ordered In0.6Al0.4Sb [R3m], (11-20) surface, 9.0 Å thick film / TPSS / ionisation energy 4.73 eV
beta-sodium borohydride [P4_2/nmc], (110) surface, 9.0 Å thick film / sX-LDA / ionisation energy 7.88 eV
ScCuO2, (11-20) film, about 10 Å thick / GGA-PBEsol / ionisation energy 4.31 eV
calcium yttrium selenide (CaY2Se4) [Imma], (110) surface, 8.7 Å thick film / HSE06 hybrid DFT / ionisation energy 5.72 eV
UNI [P4/nmm], sheet, 2-layer stack / HSE06+D3(BJ) / ionisation energy 4.89 eV
Bi2SO6 [C2/c], (001) surface, 3.9 Å thick film / r2SCAN meta-GGA / ionisation energy 6.43 eV
MgHgS2, (010) film, about 9 Å thick (on the ordered crystal's own axes), with Zn for the outermost Hg / DFT-LDA / ionisation energy 6.15 eV
SnGe3Se3Te [Cm], (010) surface, 10.1 Å thick film / HSE06 hybrid DFT / ionisation energy 5.09 eV